First-principles data

Q: What does transition-state theory on ωB97M-V//r2SCAN+rVV10 give for the reaction O-[C3H9Si]* + Ru(acac)2(CO)2 → O-Ru(acac)(CO)2* + [C3H9Si]acac (Ru(acac)2(CO)2 = bis(acetylacetonato)dicarbonylruthenium) at a full inhibitor layer of (dimethylamino)trimethylsilane (bound by SiMe3(NMe2) + H* → SiC3H9* + C2H7N; 2.8 per nm²), less one molecule per cell, on amorphous SiO2 with 4.1 OH per 100 Å² of surface (cell footprint 1.45 nm², gas pressure set to 10 Pa) (remark: not checked against measurements; a higher saddle may lie on the way; crowded by its periodic images; one patch of a glass that a learned potential made; the slab has a lower form; with estimated vibrations)?
A: The log10 of the net rate per site in s⁻¹, ignoring competing reactions (150 °C) is -27.6.

Q: What does transition-state theory on r2SCAN+rVV10 give for the reaction O-H* + Ru(PhEt)(Et-chd) → O-Ru(PhEt)(Et-chd·H)* (Ru(PhEt)(Et-chd) = (1-ethyl-1,4-cyclohexadiene)(ethylbenzene)ruthenium) on TiN(111) with θ(O) = 1 at the next N sites and θ(H) = 1/3 on top of the O (cell footprint 0.93 nm², gas pressure set to 10 Pa) (remark: this method missed its lab check on sticking probabilities; a higher saddle may lie on the way; crowded by its periodic images; the product can fall back, so it assumes a further step that takes 1 s; with estimated vibrations)?
A: The log10 of the net rate per site in s⁻¹, ignoring competing reactions (150 °C) is -12.3, the log10 of the net rate per site in s⁻¹, ignoring competing reactions (250 °C) is -12.4, the log10 of the net rate per site in s⁻¹, ignoring competing reactions (350 °C) is -13.2 and the log10 of the net rate per site in s⁻¹, ignoring competing reactions (450 °C) is -13.7.

Q: What does transition-state theory on rev-vdW-DF2//r2SCAN+rVV10 give for the reaction [C4H9S]* + Ru(EtCp)2 → EtCp* + [C4H9S]Ru(EtCp) (Ru(EtCp)2 = bis(ethylcyclopentadienyl)ruthenium) at a full inhibitor layer of butanethiol (bound by BuSH + NH2* → C4H9S* + NH3; 3.4 per nm²), less one molecule per cell, on Si(100)-(2×1), with one NH2 and one H on each dimer, and every NH2 on the same side of the row (1.18 nm² cell, gas at 10 Pa) (remark: not checked against measurements; a higher saddle may lie on the way; crowded by its periodic images; from a constrained structure, not a true saddle; with estimated vibrations)?
A: The log10 of the net rate per site in s⁻¹, ignoring competing reactions (150 °C) is -36.2, the log10 of the net rate per site in s⁻¹, ignoring competing reactions (250 °C) is -29.9 and the log10 of the net rate per site in s⁻¹, ignoring competing reactions (350 °C) is -25.6.

Q: What does transition-state theory on r2SCAN+rVV10 give for the reaction Ru(tmm)(CO)3 → C7H5O3Ru* + H* (by C-H scission; Ru(tmm)(CO)3 = tricarbonyl(trimethylenemethane)ruthenium) at a full inhibitor layer of FC6H4NH2 (bound by FC6H4NH2 → C6H5NF* + ½ H2; 2.5 per nm²), less one molecule per cell, on bare Ru(0001) slab (cell footprint 1.57 nm², gas pressure set to 10 Pa) (remark: not checked against measurements; from a constrained structure, not a true saddle; the rate leaves out the wait in a deeper state, so may be far too fast; the top may be a constrained point on the way into the layer; with estimated vibrations)?
A: The log10 of the net rate per site in s⁻¹, ignoring competing reactions (150 °C) is -0.4, the log10 of the net rate per site in s⁻¹, ignoring competing reactions (250 °C) is -0.6 and the log10 of the net rate per site in s⁻¹, ignoring competing reactions (350 °C) is -0.7.

Task: estimate the transition-state theory on rev-vdW-DF2//r2SCAN+rVV10 result for the reaction O-H* + MoO2Cl2 → O-MoO2Cl* + HCl at a full inhibitor layer of butanethiol (bound by BuSH + OH* → C4H9S* + H2O; 5.7 per nm²), less one molecule per cell, on native cobalt oxide, modelled as wurtzite CoO(0001) with 5.7 bridging OH/nm² (cell footprint 1.40 nm², gas pressure set to 10 Pa) (remark: not checked against measurements; from a constrained structure, not a true saddle; its electronic state is in doubt; the top may be a constrained point on the way into the layer; this method nearly closes the oxide's gap; with estimated vibrations).
Answer: log10 of the net rate per site in s⁻¹, ignoring competing reactions (250 °C) 0.6, log10 of the net rate per site in s⁻¹, ignoring competing reactions (400 °C) 0.4 and log10 of the net rate per site in s⁻¹, ignoring competing reactions (550 °C) 0.3

Q: What does transition-state theory on r2SCAN+rVV10 give for the reaction [C2H3O2]* + HfCpCl3 → Cl* + [C2H3O2]Hf(C5H5)Cl2* (HfCpCl3 = trichloro(cyclopentadienyl)hafnium) at a full inhibitor layer of acetic acid (bound by AcOH + OH* → C2H3O2* + H2O; 6.7 per nm²), less one molecule per cell, on amorphous HfO2 with 6.7 OH per 100 Å² of surface (cell footprint 1.19 nm², gas pressure set to 10 Pa) (remark: not checked against measurements; an unconfirmed saddle; one patch of a glass that a learned potential made; other bonds change too; the product can fall back, so it assumes a further step that takes 1 s; with estimated vibrations)?
A: The log10 of the net rate per site in s⁻¹, ignoring competing reactions (150 °C) is -10.8, the log10 of the net rate per site in s⁻¹, ignoring competing reactions (250 °C) is -11.5 and the log10 of the net rate per site in s⁻¹, ignoring competing reactions (350 °C) is -12.1.

Task: estimate the transition-state theory on HSE06-D3(BJ)//r2SCAN+rVV10 result for the reaction Ge2H6 → GeH2(GeH3)* + H* on bare (100)-oriented Ge surface reconstructed into a p(2×2) pattern of tilted dimers (cell footprint 1.28 nm², gas pressure set to 10 Pa) (remark: r2SCAN+rVV10 missed its lab check on sticking probabilities; a lower path may exist; the product can fall back, so it assumes a further step that takes 1 s).
Answer: log10 of the net rate per site in s⁻¹, ignoring competing reactions (150 °C) 2.1, log10 of the net rate per site in s⁻¹, ignoring competing reactions (250 °C) 1.7, log10 of the net rate per site in s⁻¹, ignoring competing reactions (350 °C) 1.3 and log10 of the net rate per site in s⁻¹, ignoring competing reactions (450 °C) -0.1

Task: estimate the transition-state theory on r2SCAN+rVV10 result for the reaction Ru(EtCp)2 → C14H17Ru* + H* (by C-H scission; Ru(EtCp)2 = bis(ethylcyclopentadienyl)ruthenium) at a full inhibitor layer of (dimethylamino)dimethyl(octyl)silane (bound by SiMe2(nOct)(NMe2) → SiC12H28N* + ½ H2; 1.3 per nm²), less one molecule per cell, on bare Cu(111) slab (cell footprint 1.48 nm², gas pressure set to 10 Pa) (remark: not checked against measurements; assumes that the H is carried off; with estimated vibrations).
Answer: log10 of the net rate per site in s⁻¹, ignoring competing reactions (150 °C) -1.3, log10 of the net rate per site in s⁻¹, ignoring competing reactions (250 °C) -0.4 and log10 of the net rate per site in s⁻¹, ignoring competing reactions (350 °C) -0.4

Task: estimate the transition-state theory on r2SCAN+rVV10 result for the reaction MoO2Cl2 → MoO2Cl* + Cl* at a full inhibitor layer of (dimethylamino)trimethylsilane (bound by SiMe3(NMe2) → SiC4H12N* + CH3*; 1.1 per nm²) on bare WC(0001), ending in W (0.88 nm² cell, gas at 10 Pa) (remark: not checked against measurements; an upper limit; with estimated vibrations).
Answer: log10 of the net rate per site in s⁻¹, ignoring competing reactions (250 °C) 4.2, log10 of the net rate per site in s⁻¹, ignoring competing reactions (400 °C) 4.2 and log10 of the net rate per site in s⁻¹, ignoring competing reactions (550 °C) 4.1

Task: estimate the transition-state theory on HSE06-D3(BJ)//r2SCAN+rVV10 result for the reaction N-H* + Ru(tmm)(CO)3 → N-Ru(CO)3(tmm·H)* (Ru(tmm)(CO)3 = tricarbonyl(trimethylenemethane)ruthenium) at a full inhibitor layer of octylphosphonic acid (bound by OctPO3H2 + NH2* → PC8H18O3* + NH3; 4.3 per nm²), less one molecule per cell, on amorphous Si3N4 film surface with NH2 and NH site densities of 4.3 and 4.3 nm⁻², respectively (cell footprint 1.16 nm², gas pressure set to 10 Pa) (remark: not checked against measurements; a lower path may exist; energies may be too low, as the slab itself rearranged; from a constrained structure, not a true saddle; its edge-sharing tetrahedra may be unusually reactive; one patch of a glass that a learned potential made; the final products' energy is unknown; the reference layer relaxed to a lower form; the slab has a lower form; with estimated vibrations).
Answer: log10 of the net rate per site in s⁻¹, ignoring competing reactions (150 °C) -64.0, log10 of the net rate per site in s⁻¹, ignoring competing reactions (250 °C) -51.8 and log10 of the net rate per site in s⁻¹, ignoring competing reactions (350 °C) -43.6

Task: estimate the transition-state theory on rev-vdW-DF2//r2SCAN+rVV10 result for the reaction O-H* + SiMe3(NMe2) → O-SiMe3* + HNMe2 (SiMe3(NMe2) = (dimethylamino)trimethylsilane) on amorphous Ta2O5 with 4.7 OH per nm² (1.27 nm² cell, gas at 10 Pa) (remark: this method missed its lab check on sticking probabilities; a lower path may exist; one patch of a glass that a learned potential made; the slab has a lower form).
Answer: log10 of the net rate per site in s⁻¹, ignoring competing reactions (150 °C) 2.7, log10 of the net rate per site in s⁻¹, ignoring competing reactions (250 °C) 1.6, log10 of the net rate per site in s⁻¹, ignoring competing reactions (350 °C) 0.8 and log10 of the net rate per site in s⁻¹, ignoring competing reactions (450 °C) 0.3

Task: estimate the transition-state theory on optB88-vdW//r2SCAN+rVV10 result for the reaction [C4H10Si]H* + Hf(NMe2)4 → [C4H10Si]Hf(NMe2)3* + HNMe2 (Hf(NMe2)4 = tetrakis(dimethylamido)hafnium) at a full inhibitor layer of butylsilane (bound by SiH3(nBu) → SiC4H11* + ½ H2; 4.7 per nm²) on bare W(110) slab (cell footprint 1.48 nm², gas pressure set to 10 Pa) (remark: not checked against measurements; from a constrained structure, not a true saddle; the final products' energy is unknown; with estimated vibrations).
Answer: log10 of the net rate per site in s⁻¹, ignoring competing reactions (150 °C) -56.9, log10 of the net rate per site in s⁻¹, ignoring competing reactions (250 °C) -47.3 and log10 of the net rate per site in s⁻¹, ignoring competing reactions (350 °C) -40.8

Task: estimate the transition-state theory on ωB97M-V//r2SCAN+rVV10 result for the reaction [C2H5O]* + HfCl4 → Cl* + [C2H5O]HfCl3 at a full inhibitor layer of ethanol (bound by EtOH + OH* → C2H5O* + H2O; 3.4 per nm²), less one molecule per cell, on amorphous MoO3 with 4.1 OH/nm² (model of the native oxide on Mo) (cell footprint 1.46 nm², gas pressure set to 10 Pa) (remark: not checked against measurements; in the adsorbed product the ligand only bridges to the surface; no saddle was found; one patch of a glass that a learned potential made; other bonds change too; the product can fall back, so it assumes a further step that takes 1 s; the products lie above the transition state; with estimated vibrations).
Answer: log10 of the net rate per site in s⁻¹, ignoring competing reactions (150 °C) 4.2, log10 of the net rate per site in s⁻¹, ignoring competing reactions (250 °C) 4.0 and log10 of the net rate per site in s⁻¹, ignoring competing reactions (350 °C) 4.0

Q: What does transition-state theory on optB88-vdW//r2SCAN+rVV10 give for the reaction MoO2(acac)2 → MoO2(acac)* + acac* (MoO2(acac)2 = bis(acetylacetonato)dioxomolybdenum) on hydroxylated monoclinic ZrO2(-111) facet bearing 4.5 bridging OH groups per square nanometer (cell footprint 1.33 nm², gas pressure set to 10 Pa) (remark: r2SCAN+rVV10 missed its lab check on sticking probabilities; a lower path may exist; includes a rearrangement of the surface; other bonds change too; the saddle may be that of another motion; with estimated vibrations)?
A: The log10 of the net rate per site in s⁻¹, ignoring competing reactions (150 °C) is 4.1, the log10 of the net rate per site in s⁻¹, ignoring competing reactions (250 °C) is 4.1, the log10 of the net rate per site in s⁻¹, ignoring competing reactions (350 °C) is 4.1 and the log10 of the net rate per site in s⁻¹, ignoring competing reactions (450 °C) is 2.6.

Q: What does transition-state theory on HSE06-D3(BJ)//r2SCAN+rVV10 give for the reaction Si-H* + Hf(NEtMe)4 → Si-Hf(NEtMe)3* + HNEtMe (Hf(NEtMe)4 = tetrakis(ethylmethylamido)hafnium) on H-passivated 4H-SiC(0001) with one H atom per top-layer Si (cell footprint 1.56 nm², gas pressure set to 10 Pa) (remark: r2SCAN+rVV10 missed its lab check on sticking probabilities; a lower path may exist; on the hexagonally stacked one of this polytype's two terraces; the saddle may be that of another motion)?
A: The log10 of the net rate per site in s⁻¹, ignoring competing reactions (150 °C) is -15.6, the log10 of the net rate per site in s⁻¹, ignoring competing reactions (250 °C) is -13.6, the log10 of the net rate per site in s⁻¹, ignoring competing reactions (350 °C) is -12.2 and the log10 of the net rate per site in s⁻¹, ignoring competing reactions (450 °C) is -11.2.

Q: What does transition-state theory on r2SCAN+rVV10 give for the reaction C4H10O3P* + H2 → BuPO3H2 + H* at a full inhibitor layer of butylphosphonic acid (bound by BuPO3H2 + OH* → PC4H10O3* + H2O; 1.4 per nm²) on W native oxide, modeled as a-WO3 with 4.1 OH/nm² (cell footprint 1.46 nm², gas pressure set to 10 Pa) (remark: this method missed its lab check on layers' densities and losses; a lower path may exist; one patch of a glass that a learned potential made; other bonds change too)?
A: The log10 of the net rate per site in s⁻¹, ignoring competing reactions (150 °C) is -23.5, the log10 of the net rate per site in s⁻¹, ignoring competing reactions (250 °C) is -18.6, the log10 of the net rate per site in s⁻¹, ignoring competing reactions (350 °C) is -15.2 and the log10 of the net rate per site in s⁻¹, ignoring competing reactions (450 °C) is -12.8.